## Y6Bi5Te (No. 12), (10-1) surface plane
r²SCAN+rVV10 results
vacuum work function: 3.61 eV